First-principles data

[DFT (PBEsol)] Sr2SnSb2 in P4/mbm (remark: doubtful): DOS near EF (about ±0.2 eV) = 0.540 states/eV per atom
[HISS] Hf4BiAsP2 in P-6m2, (11-20)-oriented surface, t_film = 3.7 Å: DOS near EF (about ±0.2 eV) = 0.347 states/eV per atom
[HSE06 hybrid DFT] Y2Pt2In3 in C2/m: DOS near EF (about ±0.2 eV) = 0.591 states/eV per atom
[r2SCAN meta-GGA] SrCa2Al, (110) film, about 8 Å thick (on the ordered crystal's own axes), with Sc for the outermost Ca: DOS near EF (about ±0.2 eV) = 1.271 states/eV per atom
[r2SCAN meta-GGA] ZrNb2Mo in P4/mmm: DOS near EF (about ±0.2 eV) = 1.161 states/eV per atom, ⟨vF⟩ = 4.332 10⁵ m/s
[DFT (PBEsol)] ZrZn2Sb in I-4m2, (100)-oriented surface, t_film = 4.0 Å: DOS near EF (about ±0.2 eV) = 0.600 states/eV per atom
[DFT (PBEsol)] Pd2Au3CuSn6 in C2/m, (110) surface, 12.3 Å film: DOS near EF (about ±0.2 eV) = 0.457 states/eV per atom
[rev-vdW-DF2] Pd2Ga2Al in P-3m1, (11-20)-oriented surface, t_film = 8.4 Å (remark: doubtful): DOS near EF (about ±0.2 eV) = 0.416 states/eV per atom
[BEEF-vdW] VW8 in I4/mmm: DOS near EF (about ±0.2 eV) = 0.420 states/eV per atom
[DFT-LDA] Rh3In in I4/mmm: DOS near EF (about ±0.2 eV) = 1.072 states/eV per atom, ⟨vF⟩ = 1.888 10⁵ m/s
[HSE06 hybrid DFT] RhPt3 in Pm-3m, (111) surface, 6.7 Å film: DOS near EF (about ±0.2 eV) = 1.289 states/eV per atom
[r2SCAN meta-GGA] Al in R-3m, (11-20)-oriented surface, t_film = 11.4 Å (remark: doubtful): DOS near EF (about ±0.2 eV) = 0.364 states/eV per atom
[r2SCAN meta-GGA] BaAuGe2 in Cmcm, (001)-oriented surface, t_film = 4.5 Å (remark: doubtful): DOS near EF (about ±0.2 eV) = 0.596 states/eV per atom
[DFT (PBEsol)] Sc2GeTe in R3m, (11-20)-oriented surface, t_film = 5.9 Å: DOS near EF (about ±0.2 eV) = 0.736 states/eV per atom
[HSE06 hybrid DFT] TiRuPtAl in P4mm, (110)-oriented surface, t_film = 11.1 Å: DOS near EF (about ±0.2 eV) = 0.300 states/eV per atom
[BEEF-vdW] SrAuBi in F-43m, (110) surface, 10.0 Å film: DOS near EF (about ±0.2 eV) = 0.185 states/eV per atom
[r2SCAN meta-GGA] Ni2Sn in P63/mmc, (11-20)-oriented surface, t_film = 8.5 Å: DOS near EF (about ±0.2 eV) = 0.714 states/eV per atom
[HSE06 hybrid DFT] HfTi2C in Cmmm, (100) surface, 11.4 Å film: DOS near EF (about ±0.2 eV) = 0.643 states/eV per atom
[DFT (PBEsol)] TlCuF3 in I4/mcm: DOS near EF (about ±0.2 eV) = 0.263 states/eV per atom, single-crystal elastic constant C11 = 60.56 GPa, single-crystal elastic constant C12 = 13.39 GPa, single-crystal elastic constant C13 = 52.21 GPa, single-crystal elastic constant C33 = 137.0 GPa, single-crystal elastic constant C44 = 25.90 GPa
[DFT (PBEsol)] TiIrZn2 in F-43m, (110)-oriented surface, t_film = 12.9 Å (remark: doubtful: the cells may differ in a second way, such as a distortion that only some of them made, so their differences needn't come from the stated change): DOS near EF (about ±0.2 eV) = 0.636 states/eV per atom
[HSE06 hybrid DFT] Sc3Ru2Cu in P4/mmm: DOS near EF (about ±0.2 eV) = 0.426 states/eV per atom
[r2SCAN meta-GGA] YZrPSe in R3m: DOS near EF (about ±0.2 eV) = 0.281 states/eV per atom, ⟨vF⟩ = 3.452 10⁵ m/s
[DFT (PBEsol)] Pd2Au5Ag2, thin film exposing the (001) face, ~8 Å thick, indexed on the ordered crystal's axes, outermost Au replaced by Zn: DOS near EF (about ±0.2 eV) = 0.352 states/eV per atom
[HISS+SOC] BaPdP in P63/mmc, (11-20)-oriented surface, t_film = 6.2 Å: DOS near EF (about ±0.2 eV) = 0.451 states/eV per atom